Simulation summary

Rb2HoYS4 (P2/m, #10); r2SCAN+rVV10 shifted to the HSE06 gap; index of refraction at 589 nm for light polarized perpendicular to the ab-plane: 2.17; index of refraction for b-polarized light (589 nm): 2.27; n (E ∥ a, λ = 589 nm): 2.27
LuICl2 (C2/m, #12); r2SCAN+rVV10; magnitude of CQ(I): 279 MHz; position of the highest-frequency peak in the iodine NQR spectrum: 83.4 MHz; principal EFG component Vzz at the Cl site: -4.60 ×10²¹ V/m²; Cl quadrupolar asymmetry parameter ηQ: 0.56; magnitude of CQ(Cl): 9.09 MHz; position of the highest-frequency peak in the chlorine NQR spectrum: 4.77 MHz
CsNi2Se3 (P-3m1); r2SCAN+rVV10; cell volume per atom: 25.3 Å³ per atom
Ba2Ag3InGe4 (P-4m2, #115); r2SCAN; 5p-projected electron count per In site in the occupied bands: 2.1; In 5p-band center vs. EF (occupied states): -3.95 eV; 4s-projected electron count per Ge site in the occupied bands: 1.6; Ge 4s-band center vs. EF (occupied states): -8.17 eV; 4p-projected electron count per Ge site in the occupied bands: 3.3; Ge 4p-band center vs. EF (occupied states): -2.44 eV